## CuIn2GeO6 [C2/m, No. 12]
r²SCAN results
mean atomic volume: 13.0 A^3/atom

## CuAsF5 [P21/m]
r2SCAN+rVV10 results
mean atomic volume: 13.4 A^3/atom

## Ni2PtO4 [Pbam, No. 55]
r2SCAN+U results
mean atomic volume: 10.6 A^3/atom

## WFe2B4 [Immm, No. 71]
r²SCAN results
mean atomic volume: 8.4 A^3/atom